DFT results

Q: What does PBEsol give for Sn3Hf5B4N4 (#8)?
A: The formation energy from the elements is -0.74 eV per atom.

Task: estimate the LDA result for a film, in (100) orientation, of Cu2SrAs2 (thickness t ≈ 11 Å (ordered-cell indices), Ag substitution at the outermost Cu sites).
Answer: electronic DOS in a window of about ±0.2 eV centered on the Fermi energy 0.326 states/eV per atom

Q: What does HSEsol give for Al substituting for Si (next to 6 Pt and 3 Zr) in Zr3Pt4Si4 (C2/m) (1 in 12)?
A: The electronic DOS in a window of about ±0.4 eV centered on the Fermi energy is 0.243 states/eV per atom.

Task: estimate the PBEsol result for the (100) surface of GdSr2O4 (#55) (t_film = 12.2 Å).
Answer: work function φ 5.10 eV

Q: What does PBEsol give for the (11-20) surface of Si4CGe3 (#156) (t_film = 3.7 Å)?
A: The electron affinity (EA) is 4.42 eV.

Q: What does PBEsol give for the (001) surface of SnTe3 (#129) (t_film = 12.9 Å)?
A: The calculated E_g is 0.00 eV.

Q: What does DD-RSH-CAM give for scheelite-type BaWO4 (I41/a)?
A: The calculated widest gap in the density of states around E_F is 7.922 eV and the calculated energy of the lowest unoccupied state relative to the highest occupied state is 7.922 eV.

Q: What does r2SCAN+rVV10 give for an Au dopant on an Al site (Au_Al) in B1 AlN (1 of 16 replaced)?
A: The calculated widest gap in the density of states around E_F is 2.739 eV and the calculated energy of the lowest unoccupied state relative to the highest occupied state is 0.691 eV.
As measured, undoped AlN (wurtzite, P63mc) has a band gap of 6.2 eV (300 K, direct).

Q: What does HISS give for Hf3TiIn (Cmcm)?
A: The calculated E_g is 0.00 eV.

Q: What does HSE06 give for the (100) surface of RuCoSrGe2 (#119) (t_film = 4.1 Å)?
A: The work function φ is 3.66 eV.

Q: What does r²SCAN give for the (110) surface of MoW2Nb (#225) (t_film = 9.0 Å)?
A: The avg. NN distance r_NN is 2.686 angstrom, the slab thickness between the outermost nuclei is 6.844 angstrom and the minimum distance between any two atoms is 2.669 angstrom.

Q: What does r2SCAN+rVV10 give for Ru substituting for Cu in spinel GeCu2O4 (I41/amd) (1 in 8) (remark: doubtful: the moment doesn't fit the electron count, so bands are partly filled on this k-mesh)?
A: The net spin magnetization integrated over the cell is 2.367 Bohr magnetons and the highest spin magnetic moment among all atomic sites is 1.922 Bohr magnetons.